{"formula": "orthorhombic YCo4Al", "sg": "#65", "xc": "r²SCAN", "V/N [Å³/atom]": 14.6}
{"formula": "tetragonal Li3AlP2", "sg": "#122", "case": "spin polarization neglected", "xc": "PBE", "heat of formation [eV per atom]": -0.75}
{"formula": "PdF2", "sg": "Pa-3", "xc": "HSE06", "calculated band-gap energy [eV]": 3.01}
{"formula": "hexagonal ScBe3As3", "sg": "#194", "xc": "r2SCAN+rVV10", "net magnetic moment μ [Bohr magnetons per atom]": 0.00}